the gas-phase addition CrO2Cl2 + HCl → CrO(OH)Cl3
functional: PBE0-D3(BJ)//ωB97X-D3(BJ)
remark: not checked against measurements
enthalpy of reaction at 298 K: 79.2 kJ/mol

gas-phase reaction Ru(EtCp)Me(CO)2 + H2 → Ru(EtCp)H(CO)2 + CH4
functional: CCSD(T)//PBE0-D3(BJ)
remark: not checked against measurements
reaction enthalpy at 298 K: -80.8 kJ/mol